monoclinic hafnium oxide (No. 14), Zr_Hf–Mg_Hf center, charge 0
functional: r2SCAN meta-GGA
remark: such values missed their lab check, which had only other elements
initial-state Hf 4f binding-energy shift from the perfect crystal (one atom 3.2 Å from the defect's centre): -0.19 eV
initial-state Hf 4f binding-energy shift from the perfect crystal (one atom 4.3 Å from the defect's centre): -0.15 eV

hafnium silicate (No. 141), H_i–N_O center, charge +2
functional: r2SCAN meta-GGA
remark: such values missed their lab check, which had only other elements; the frozen core may make Hf's shifts 10 to 20% too large
initial-state Hf 4f binding-energy shift from the perfect crystal (one atom 2.4 Å from the defect's centre): 0.65 eV
initial-state Hf 4f binding-energy shift from the perfect crystal (one atom 3.1 Å from the defect's centre): 0.82 eV